4H-SiC [No. 186], complex formed by a vacancy on the silicon sublattice and an interstitial oxygen atom, 4H polytype, charge -1, spin 1/2, on the hexagonal site of Si, about Cs symmetry, nucleus: Si with 4 C at 1.84 to 1.90 Å, 1.84 Å from the atom with the most spin by r2SCAN on HSE06 geometries → net spin on the atom (in its Voronoi cell) 0.002 electrons
alpha-quartz SiO2 [No. 154], complex formed by an oxygen self-interstitial and an oxygen self-interstitial, charge +1, spin 1/2, about C2 symmetry, nucleus: Si with 4 O at 1.60 to 1.64 Å, 2.75 Å from the atom with the most spin, mean of 2 alike by HSE06 → net spin on the atom (in its Voronoi cell) 0.000 electrons
monoclinic HfO2 [P21/c], C on O's site next to Si on Hf's site, charge +1, spin 1/2, on the O site with 4 Hf at a mean 2.20 Å, about C1 symmetry, nucleus: Hf with 7 O at 2.01 to 2.37 Å, 3.37 Å from the atom with the most spin by DD-PBE0 on HSE06 geometries (remark: this charge is never the stable one) → net spin on the atom (in its Voronoi cell) 0.006 electrons
diamond cubic Si, complex formed by an aluminum substitutional and a gold substitutional, charge +1, spin 1/2, about Cs symmetry, nucleus: Si with 3 Si at 2.34 to 2.36 Å and 1 Au at 2.42 Å, with the most spin by r2SCAN on HSE06 geometries → net spin on the atom (in its Voronoi cell) 0.189 electrons
beta-Si3N4 [P63/m], Si on N's site next to a vacancy of N, charge -3, spin 1/2, on the N site with 3 Si at a mean 1.74 Å and the N site with 3 Si at a mean 1.74 Å, about C1 symmetry, nucleus: Si with 2 N at 1.79 to 1.83 Å and 2 Si at 2.18 to 2.34 Å, 2.34 Å from the atom with the most spin by r2SCAN on HSE06 geometries → net spin on the atom (in its Voronoi cell) 0.184 electrons